First-principles data

Task: estimate the RPBE//r2SCAN+rVV10 result for the removal of one surface atom as H2O(g) on rearranged, initially bare monoclinic ZrO₂(001) surface at an adsorbed HCl coverage of 8.4 nm⁻² (1.07 nm² slab cell) (remark: not checked against measurements; a rebuilt layer, which a real surface needn't reach; an upper bound).
Answer: removal energy at the easiest site found, with any ligands taken from the surface 0.83 eV